Co substituting for Al at the Σ5 (310)[001] symmetric tilt grain boundary in L12 Al3Sc (0.95 solute atoms per nm²) was studied in DFT (PBEsol) (remark: not checked against measurements), where its ΔE_seg, most stable site, referenced to the like site in bulk Al3Sc (negative for binding) equals -1.43 eV.